Computed values

At the DD-r²SCAN level, Li_Ga–H_i in β-Ga2O3 (space group C2/m, No. 12) (Ga site with 4 O ligands, mean bond length 1.84 Å, net spin moment 2 μB when the charge is +1 and 1 μB when it is 0) (remark: such barriers missed their lab check, and real ones can be far lower) shows a Marcus activation energy for electron capture by the defect in charge state +1 of 0.98 eV.
According to DD-r²SCAN, Nb_Hf–H_i in baddeleyite-type HfO2 (total spin moment of 0 μB in the +2 charge state and 1 μB in the +1 charge state, with a metastable structure in the +1 charge state) (remark: the pair isn't bound at some charges; the host also self-traps holes; such barriers missed their lab check, and real ones can be far lower) has an Eb (Marcus), hole capture, q = +1 of 2.29 eV.
At the HSE06 level, the point defect C_O in bixbyite In2O3 (total spin moment of 1 μB in the +3 charge state and 0 μB in the +2 charge state) (remark: it has rearranged away from the named sites; a lower state was found; one charge is never the lowest (negative U); the host also self-traps holes; from an extrapolated curve; such barriers missed their lab check, and real ones can be far lower) shows an Eb (Marcus), hole capture, q = +2 of 0.09 eV.
At the HISS level, Ge_Si–V_O in quartz (SiO2) (space group P3221, No. 154) (total spin moment of 0 μB in the +2 charge state and 1 μB in the +1 charge state) (remark: one charge is never the lowest (negative U); an unsure charge correction; the carrier changes its orbital on the way; one vibration describes it poorly; such barriers missed their lab check, and real ones can be far lower) shows a Marcus activation energy for electron capture by the defect in charge state +2 of 0.88 eV, a classical barrier for hole capture at charge state +1 (configuration-coordinate diagram) of 0.09 eV and an Eb (Marcus), hole capture, q = +1 of 0.00 eV.